trigonal Ga$_{6}$PAs$_{2}$Sb$_{3}$ in P3m1 by HSE06 => calculated HOMO-LUMO energy gap ΔE$_{HL}$ 0.035 eV
Ge7C in Imm2 by r2SCAN => calculated HOMO-LUMO energy gap ΔE$_{HL}$ 0.000 eV